First-principles data

According to PBEsol, CsZnP (space group P-6m2) has a Θ$_D$ (elastic) of 254.8 K.

According to r2SCAN, PtSi (space group P6$_3$/mmc, hexagonal) (lattice fixed to that of PtGe) has a Θ$_D$ (elastic) of 287.0 K.

According to PBEsol, RbAlSbH (space group P6$_3$mc, hexagonal) has a Θ$_D$ (elastic) of 244.7 K.

According to HSE06, Co2NiCuAl4 (space group Pmm2) has a Θ$_D$ (elastic) of 602.6 K.